Simulation summary

When the band of the umbrella of CH3 bonded to Si (2 modes per cell) at the reacting site after the step O-H* + SiMe3Cl → O-SiMe2Cl* + CH4 on α-cristobalite SiO2(101) with 4.9 single silanols per nm² (1.6 nm² cell) is calculated with DFT-PBEsol (remark: such values missed their lab check in r2SCAN+rVV10; the product may have lower forms), the intensity-weighted band centre (harmonic) is 1222 cm⁻¹.
When Ge on Si's site next to interstitial N in diamond cubic Si in Fd-3m (charge 0, Cs symmetry, local vibrational mode: the 2nd highest of 3 found about its light atoms) is calculated with RPBE at r2SCAN's lattice (remark: further local modes may be missing), the harmonic vibrational frequency (64-site supercell, single k-point) is 741 cm⁻¹.